DFT results

## α-cristobalite SiO2(101) with 4.9 Q³ silanols/nm², surface O atom (bonded to H and Si, and to Zr of the adsorbate; level with the adsorbate-free surface's top heavy atom) beside the adsorbed product of the step O-ZrCl3* + NH3 → O-ZrCl2(NH2)* + HCl (earlier: ZrCl4 binds at O-H and loses Cl as HCl), areal coverage of 0.61 per square nanometer
PBEsol ΔSCF on r2SCAN+rVV10 geometries results
remark: its lab check passed, but had no case like this; the product may have lower forms
O 1s XPS binding energy referred to the vacuum level of the surface before adsorption and calibrated to a single measured peak: 539.38 eV
binding energy offset of the oxygen 1s photoemission peak from the substrate's own peak: 1.44 eV